Simulation summary

gas-phase reaction of YCl3 with (CH3)3CNH2 to form Y((CH3)3CNH)Cl2 by proton transfer and HCl elimination | ωB97X-D3(BJ) | length of the new yttrium–nitrogen bond in the first reaction product 2.11 Å | Mayer bond order of the first product's new yttrium–nitrogen bond 0.91 | Hirshfeld charge q(Y) in the first product 0.75 e | new H–Cl bond length in the second product 1.28 Å | Mayer bond order between the newly bonded H and Cl atoms in the second product 0.99